Simulation summary

GGA-PBEsol run on Ce3Al (P6_3/mmc) finished: average DOS within approximately ±0.2 eV of the Fermi level = 3.447 states/eV per atom, spin polarization P close to the Fermi level = 27.95 %, largest single-site spin moment (m_max) = 0.354 μB